the aqueous oxidation of the Si-C bond of SiF3-CH2SiH3 (a cluster model of SiC or SiCO) by H2SO5, 3 further explicit waters, etchant at 1 mol/L, its parts already together, multistep oxidation | LC-ωPBE-D3(BJ)/SMD//B3LYP-D4 (remark: this method missed its lab check; in ωB97M-V/SMD it lies below a neighboring minimum, so is no barrier from that side) | Gibbs energy of activation for TS1 measured from the separated reactants (Si-O formation and H transfer, 25 °C): 58.1 kJ/mol
the aqueous cleavage of the Si-O bond of Si(OH)F2-OSiH3 (a cluster model of SiO2) by F⁻, 4 further explicit waters, etchant at 1 mol/L, associative path | ωB97M-V/C-PCM//B3LYP-D4 (remark: this method missed its lab check; in ωB97M-V/SMD it lies below a neighboring minimum, so is no barrier from that side; the vibrations don't confirm a saddle) | ΔG_TS1 relative to the sum of the isolated reactants (Si–F bond making, T = 25 °C): 14.1 kJ/mol
the aqueous cleavage of the Si-N bond of Si(NH2)2F-NHSiH3 (a cluster model of silicon nitride) by H3PO4 with H3O⁺, 3 further explicit waters, etchant at 1 mol/L, its parts already together, associative path | PBE0-D3(BJ)/SMD//B3LYP-D4 (remark: this method missed its lab check; in ωB97M-V/SMD it lies below a neighboring minimum, so is no barrier from that side) | ΔG_TS1 relative to the sum of the isolated reactants (Si–O bond making, T = 25 °C): -8.3 kJ/mol
aqueous HCl etching of the Ge-O bond in a Ge(GeH3)3-OGeH3 cluster modelling native germanium oxide, 3 additional explicit water molecules, 1 M preassociated etchant, associative pathway | r²SCAN-D4/SMD//B3LYP-D4 (remark: this method missed its lab check; no saddle was found, so a constrained structure stands in for it) | ΔG_TS1 relative to the sum of the isolated reactants (Ge–Cl bond making, T = 25 °C): 39.6 kJ/mol | Gibbs free energy of TS2 (Ge–O bond cleavage) relative to the separated reactants at 25 °C: 4.2 kJ/mol